With r2SCAN+rVV10, we obtain for a free-standing (111) slab of monoclinic (P21/c) ZrO2 with 5 cation layers (with 1 HF taken up on each face per 49 Å² cell) (remark: not checked against measurements) a d_1,2 (cation layers numbered from the surface, mean of both surfaces) of 2.845 angstrom and a d_2,3 (cation layers numbered from the surface, mean of both surfaces) of 2.850 angstrom.